PBE+D3(BJ) gives Bi3SbTe6 in R3m ((0001) in-plane biaxial strain of -1.6%) a strain-induced change in total energy of 3.551 meV atom⁻¹ and an avg. in-plane stress (+ = tension) of -1.089 GPa.

MACE-MPA-0 (machine-learned potential) predicts that BFe2Sb in P2_1 ((001) in-plane biaxial strain of +2.25%) has a strain-induced change in total energy of 6.643 meV atom⁻¹ and an avg. in-plane stress (+ = tension) of 3.353 GPa.

PBEsol predicts that zinc-blende mercury telluride (ε = +2.4% along [001], all other strain components zero) has a strain-induced change in total energy of 3.093 meV atom⁻¹ and an axial stress under uniaxial loading (tensile positive) of 1.204 GPa.

PET-OMAD-S (machine-learned potential) gives Al2GaN3 in P-3m1 ((10-10) in-plane biaxial strain of +1.2%) a strain-induced change in total energy of 4.531 meV atom⁻¹ and an avg. in-plane stress (+ = tension) of 6.821 GPa.

PBE gives O6Si2Sn in C2 ((010) in-plane biaxial strain of +2.4%) a strain-induced change in total energy of 4.189 meV atom⁻¹ and an avg. in-plane stress (+ = tension) of 2.020 GPa.

PET-OMAD-S (machine-learned potential) predicts that InO3Sc in R3c ((0001) in-plane biaxial strain of +1%) has a strain-induced change in total energy of 2.117 meV atom⁻¹ and an avg. in-plane stress (+ = tension) of 2.903 GPa.

MEAM (force field) gives Co5Pd3 in C2/m ([010] axis strained uniaxially by -1.5%) a strain-induced change in total energy of 2.265 meV atom⁻¹ and an axial stress under uniaxial loading (tensile positive) of -3.880 GPa.

PBE predicts that Al2NP in P3m1 (+2% biaxial strain parallel to (11-20), zero out-of-plane strain) has a strain-induced change in total energy of 9.580 meV atom⁻¹ and an avg. in-plane stress (+ = tension) of 4.945 GPa.

PBE+D3(BJ) predicts that BiIn5Sb4 in R3m ((0001) in-plane biaxial strain of +2.4%) has a strain-induced change in total energy of 10.35 meV atom⁻¹ and an avg. in-plane stress (+ = tension) of 1.800 GPa.

PBEsol gives Hf3N5Zr2 in R-3m (-2.25% biaxial strain parallel to (0001), zero out-of-plane strain) (remark: doubtful) a strain-induced change in total energy of 25.52 meV atom⁻¹.

PBE gives Au3Cu3Ge2Li4 in Cm ((010) in-plane biaxial strain of +1.2%) (remark: doubtful) a strain-induced change in total energy of 1.818 meV atom⁻¹.

MACE-MPA-0 (machine-learned potential) gives Heusler MnNi2Sn ((111) in-plane biaxial strain of -1.5%) a strain-induced change in total energy of 6.091 meV atom⁻¹ and an avg. in-plane stress (+ = tension) of -4.746 GPa.

MACE-MPA-0 (machine-learned potential) predicts that As3Ga5InP3 in Pm ([100] axis strained uniaxially by -4.5%) has a strain-induced change in total energy of 14.67 meV atom⁻¹ and an axial stress under uniaxial loading (tensile positive) of -4.394 GPa.

MACE-MPA-0 (machine-learned potential) gives ZnTe in F-43m (+2.25% biaxial strain in the (001) plane, other dimensions held) a strain-induced change in total energy of 8.938 meV atom⁻¹ and an avg. in-plane stress (+ = tension) of 2.014 GPa.

LDA predicts that tetragonal lithium indium oxide ([001] axis strained uniaxially by +2%) has a strain-induced change in total energy of 0.600 meV atom⁻¹ and an axial stress under uniaxial loading (tensile positive) of 1.167 GPa.

Tersoff (force field) predicts that CSi3 in P3m1 ((0001) in-plane biaxial strain of +2.4%) has a strain-induced change in total energy of 3.728 meV atom⁻¹ and an avg. in-plane stress (+ = tension) of 3.100 GPa.

r2SCAN predicts that Cu4In3Sn in Pmm2 ([001] axis strained uniaxially by -1.2%) (remark: doubtful) has a strain-induced change in total energy of 0.913 meV atom⁻¹.

EAM (force field) gives CoFe6Pt in P4/mmm ((001) in-plane biaxial strain of +3%) a strain-induced change in total energy of 14.08 meV atom⁻¹ and an avg. in-plane stress (+ = tension) of 6.521 GPa.

PBE gives O6PbSrTi2 in P4/mmm ((001) in-plane biaxial strain of -1%) a strain-induced change in total energy of 2.591 meV atom⁻¹ and an avg. in-plane stress (+ = tension) of -3.430 GPa.

PET-OMat-S (machine-learned potential) gives Hf3N6NbTi2 in Amm2 (under +1.12% shear between [001] and [010]) a strain-induced change in total energy of 0.603 meV atom⁻¹ and a shear stress of 1.627 GPa.

PBEsol predicts that HfO8Zr3 in P-4m2 ((001) in-plane biaxial strain of +0.5%) has a strain-induced change in total energy of 0.837 meV atom⁻¹ and an avg. in-plane stress (+ = tension) of 2.855 GPa.

CHGNet 0.3.0 (machine-learned potential) predicts that hexagonal LaBr3 in P63/m (+2.4% biaxial strain in the (0001) plane) has a strain-induced change in total energy of 1.666 meV atom⁻¹ and an avg. in-plane stress (+ = tension) of 0.326 GPa.

SevenNet-l3i5 (machine-learned potential) predicts that CoNiSi4 in C2/m (-2.4% biaxial strain parallel to (001), zero out-of-plane strain) has a strain-induced change in total energy of 19.73 meV atom⁻¹ and an avg. in-plane stress (+ = tension) of -10.93 GPa.

PET-OMAD-S+D3(BJ) (machine-learned potential) gives CdZnO2 in P3m1 (-1.5% biaxial strain in the (0001) plane) a strain-induced change in total energy of 3.015 meV atom⁻¹ and an avg. in-plane stress (+ = tension) of -2.404 GPa.